DFT results

DD-PBE0 on HSE06 geometries run on α-Al2O3 (R-3c), Ga on Al's site next to Ga on Al's site, charge -1, spin 1/2, about C1 symmetry, nucleus: Ga with 6 O at 1.86 to 2.12 Å, part of the defect, 2.85 Å from the atom with the most spin (remark: this charge is never the stable one; the isotropic part lacks core polarization) finished: isotropic ⁶⁹Ga hyperfine coupling a = 17.6 MHz, axial ⁶⁹Ga hyperfine coupling b (A∥ = a + 2b) = -0.25 MHz
r2SCAN with half a core hole run on amorphous In-Ga-O with In:Ga = 1:2, O atom (neighbours Ga at 1.85 Å (which has 5 O), Ga at 1.93 Å (5 O), In at 2.18 Å (5 O)), defect-free, quenched sample 1, 1 eV broadening, energy scale calibrated to ZnO's measured peak (remark: such values missed their lab check; a learned potential made the glass) finished: onset of the O K-edge absorption (where the cross-section reaches 0.25 Mb) = 532.37 eV, centroid of the O K-edge absorption (over 528 to 548 eV) = 538.98 eV, peak energy of the O K-edge absorption (1st of 3 peaks) = 535.6 eV, peak energy of the O K-edge absorption (2nd of 3 peaks) = 539.9 eV, peak energy of the O K-edge absorption (3rd of 3 peaks) = 545.5 eV